DFT results

TiNi5BSi2 (Amm2) | MACE-MPA-0 (machine-learned potential) (remark: doubtful: the cell and its end members may not have kept one structure) | excess enthalpy over a mechanical mixture of P6̄2m Ti₆BSi₂ and P6̄2m Ni₆BSi₂: 51.73 meV per atom